DFT results

We ran DFT-PBEsol on Mn substituting for Cr in CrCo2Si (Fm-3m) (1 in 8) and found that its mean density of states in a window of roughly ±0.4 eV centred on E_F is 0.666 states/eV per atom, its spin polarization near the Fermi level is 70.06 %, its net spin magnetic moment per cell is 33 Bohr magnetons and its largest single-site spin moment (m_max) is 2.838 Bohr magnetons.

When Pb_Sn in Si2GeSn (#187) (1-in-8 replacement) is calculated with DFT-PBEsol, the substitutional energy is 0.72 eV.

We ran DFT (LDA) on FeTi2S4(001) surface (#12) (10.0 Å thick film) (remark: doubtful) and found that its mean density of states in a window of roughly ±0.2 eV centred on E_F is 0.521 states/eV per atom.

We ran PBE+D3(BJ) on a sheet of InS (P63/mmc) (2 layers) and found that its cleaving energy is 0.30 J/m².

We ran WC on C54 TiGe2(001) surface (11.0 Å thick film) (remark: doubtful: it includes the strain energy of another functional's geometry) and found that its surface energy per unit area is 1.76 J/m².

We ran DFT-PBEsol on Bi_Mg (site 1 of 3) in CaMg7Si4 (#215) (1-in-14 replacement) (remark: doubtful: it includes the strain energy of another functional's geometry) and found that its substitutional energy is 1.25 eV.

When Al_Ge (site 6 of 7) in Ge7C (#8) (x_Al = 7.14%) is calculated with DFT-PBEsol, the mean density of states in a window of roughly ±0.4 eV centred on E_F is 0.143 states/eV per atom.

We ran PET-MAD-S 1.6 (machine-learned potential) on HfTiSi4 (#22) (remark: without LO-TO splitting) and found that its highest Γ-point phonon frequency is 382 1/cm.

We ran DFT-PBE on monoclinic CuF2(001) surface (#14) (11.7 Å thick film) and found that its average nearest-neighbor distance ⟨d_NN⟩ is 1.899 Å, its film thickness t from the outermost nuclear positions is 11.41 Å and its minimum nearest-neighbour distance is 1.887 Å.

We ran MACE-MPA-0 (machine-learned potential) on a neutral Ge vacancy (site 2 of 2) in YGe2NbO8 (I-4) (24-atom cell, from the pure elements) and found that its formation enthalpy is 9.69 eV.

We ran DFT (r2SCAN) on Ga3P2As (#156) and found that its a-axis lattice constant is 3.905 Å and its c lattice constant is 9.568 Å.

We ran PBE+D3(BJ) on SnSSe (#156) and found that its computed minimum direct energy gap is 0.898 eV.

We ran revPBE on CaMgMn3O8 (#8) (remark: doubtful: it includes the strain energy of another functional's geometry) and found that its enthalpy of mixing ΔH_mix from the C2/m end members Ca2Mn3O8 and Mg2Mn3O8 is 14.28 meV per atom.

We ran DFT-PBE on MnFe2Si (#225) and found that its computed electronic band gap is 0.00 eV.

When V_O⁰ in MgSn3O4 (#107) (32-atom host supercell) is calculated with HSEsol, the computed max. energy gap near E_F is 0.894 eV and the computed occupied-unoccupied gap is 0.894 eV.

When H_i⁰ in alpha-Ge3N4 (28-atom cell, N-rich growth conditions) is calculated with PET-OMat-S (machine-learned potential), the formation enthalpy is 0.00 eV.

We ran DFT-PBEsol on N_i⁰ in Ge3Si3N8 (#146) (28-atom host supercell) and found that its largest displacement of a host atom is 0.692 Å.

We ran MACE-MPA-0 (machine-learned potential) on a neutral Cl vacancy in TiBrCl (P4/nmm) (24-atom cell, from the pure elements) and found that its formation enthalpy is 2.21 eV.

We ran DFT-PBE on Al substituting for Hg in Mg5Hg3 (P63/mcm) (1 in 12) and found that its a-axis lattice constant is 8.366 Å, its c lattice constant is 5.817 Å, its average of the 11 shortest interatomic distances from the doping site is 3.046 Å and its per-atom volume change ΔV/V_0 is -0.427 %.

When a neutral Hg vacancy in HgAlInS2Se2 (C2) (35-atom cell, from the pure elements) is calculated with DFT-PBE, the formation enthalpy is 2.57 eV.

We ran DFT (LDA) on Hf_Y in YNi5 (#191) (1-in-6 replacement) (remark: doubtful) and found that its net spin magnetic moment per cell is 2.786 Bohr magnetons.

When cubic CaF2 is calculated with PBE+rVV10L, the computed max. energy gap near E_F is 7.253 eV and the computed occupied-unoccupied gap is 7.253 eV. Measurements on it find a band gap of 12.1 eV (bulk).

When La2Ni2In(100) surface (#127) (11.3 Å thick film) is calculated with DFT-PBEsol, the surface energy per unit area is 1.21 J/m².

When YPtSb (F-43m) is calculated with SevenNet-l3i5 (machine-learned potential), the Voigt–Reuss–Hill shear modulus is 37.52 GPa, the E_Hill is 100.0 GPa, the elastic constant C11 is 147.0 GPa, the elastic constant C12 is 76.02 GPa, the elastic constant C44 is 38.94 GPa and the ν_VRH is 0.333.